With r2SCAN meta-GGA, we obtain for KMnBe3As3 (No. 99) a calculated density of 3.89 g cm⁻³, an energy relative to the most stable decomposition products of 30 meV per atom and an atomisation energy per atom of 3.39 eV atom⁻¹. Calculations on Ca4Ta2O9 (No. 5) (spin-restricted) with r2SCAN meta-GGA yield a calculated density of 5.76 g cm⁻³ and an atomisation energy per atom of 6.61 eV atom⁻¹. With r2SCAN+U, we obtain for Tl2InCrF6 (No. 225) a calculated density of 6.51 g cm⁻³ and an energy relative to the most stable decomposition products of 35 meV per atom. Calculations on SrNiTi2O6 (No. 146) with r2SCAN+U yield a calculated density of 4.92 g cm⁻³. With DFT (PBE), we obtain for Re3S2Cl5 (No. 146) (spin-restricted) a calculated density of 4.15 g cm⁻³ and an atomisation energy per atom of 4.35 eV atom⁻¹. In experiments on K3CoF6 (phase not stated), the density is 3.11 g/cm³. With r2SCAN+U, we obtain for K3CoF6 (C2/c) a calculated density of 3.12 g cm⁻³ and an energy relative to the most stable decomposition products of -24 meV per atom. With r2SCAN meta-GGA, we obtain for LiBeH2 (P4/mmm) a calculated density of 1.06 g cm⁻³, an energy relative to the most stable decomposition products of 329 meV per atom, an atomisation energy per atom of 2.50 eV atom⁻¹ and a density of states at the Fermi energy of 0.15 per eV per atom. With r2SCAN meta-GGA, we obtain for Lu3S4 (No. 65) a calculated density of 7.01 g cm⁻³, an atomisation energy per atom of 5.82 eV atom⁻¹ and a density of states at the Fermi energy of 0.208 per eV per atom. With DFT (PBE), we obtain for Eu4MnS5 (No. 87) a calculated density of 5.81 g cm⁻³, an energy relative to the most stable decomposition products of 66 meV per atom, an atomisation energy per atom of 4.50 eV atom⁻¹ and a density of states at the Fermi energy of 0.40 per eV per atom. With r2SCAN meta-GGA, we obtain for ordered Zr2.5Ti0.5O (No. 4) a calculated density of 6.45 g cm⁻³, an energy relative to the most stable decomposition products of 46 meV per atom, an atomisation energy per atom of 6.34 eV atom⁻¹ and a density of states at the Fermi energy of 0.63 per eV per atom. Calculations on Ca2RhIrO6 (No. 12) with r2SCAN meta-GGA yield a calculated density of 6.98 g cm⁻³ and an atomisation energy per atom of 5.30 eV atom⁻¹. With r2SCAN meta-GGA, we obtain for ordered Mg0.5Zn0.5Rh (No. 225) a calculated density of 8.80 g cm⁻³, an energy relative to the most stable decomposition products of 1 meV per atom, an atomisation energy per atom of 3.97 eV atom⁻¹ and a density of states at the Fermi energy of 0.48 per eV per atom. Calculations on Ba2ZrMoO6 (P42/mmc) with r2SCAN+U yield a calculated density of 6.51 g cm⁻³ and an energy relative to the most stable decomposition products of 10 meV per atom. Calculations on YNiSb (No. 216) with r2SCAN meta-GGA yield a calculated density of 7.05 g cm⁻³, an energy relative to the most stable decomposition products of -57 meV per atom and an atomisation energy per atom of 4.76 eV atom⁻¹. Calculations on LiPt2Zn (No. 123) with r2SCAN meta-GGA yield a calculated density of 14.43 g cm⁻³, an atomisation energy per atom of 4.21 eV atom⁻¹ and a density of states at the Fermi energy of 0.27 per eV per atom. With r2SCAN meta-GGA, we obtain for Na5Li(O2)3 (P-6m2) a calculated density of 2.58 g cm⁻³ and an atomisation energy per atom of 3.22 eV atom⁻¹. Calculations on Cs13Au4Bi3 (No. 146) with DFT (PBE) yield a calculated density of 4.10 g cm⁻³, an energy relative to the most stable decomposition products of 10 meV per atom and an atomisation energy per atom of 1.78 eV atom⁻¹. With DFT (PBE), we obtain for Mg3S2F2 (No. 166) a calculated density of 2.32 g cm⁻³, an energy relative to the most stable decomposition products of 387 meV per atom, an atomisation energy per atom of 3.79 eV atom⁻¹ and a density of states at the Fermi energy of 0.08 per eV per atom. Calculations on KHg2AlTe4 (No. 122) with DFT (PBE) yield a calculated density of 4.95 g cm⁻³, an energy relative to the most stable decomposition products of 35 meV per atom and an atomisation energy per atom of 2.24 eV atom⁻¹. Calculations on CsCrBr2Cl (No. 9) with r2SCAN+rVV10 yield a calculated density of 4.32 g cm⁻³, an energy relative to the most stable decomposition products of 1 meV per atom and an atomisation energy per atom of 3.37 eV atom⁻¹. Calculations on Ba4CoRe2O12 (No. 166) with r2SCAN+U yield a calculated density of 7.43 g cm⁻³. With r2SCAN meta-GGA, we obtain for AgIrO2 (R-3m) a calculated density of 10.37 g cm⁻³, an energy relative to the most stable decomposition products of 220 meV per atom and an atomisation energy per atom of 4.41 eV atom⁻¹. Calculations on Li4Ca3F10 (I4/mmm) with r2SCAN meta-GGA yield a calculated density of 2.97 g cm⁻³, an energy relative to the most stable decomposition products of 39 meV per atom and an atomisation energy per atom of 4.96 eV atom⁻¹. Calculations on RbP4N7 (No. 62) with r2SCAN+rVV10 yield a calculated density of 3.59 g cm⁻³, an energy relative to the most stable decomposition products of -45 meV per atom and an atomisation energy per atom of 4.75 eV atom⁻¹.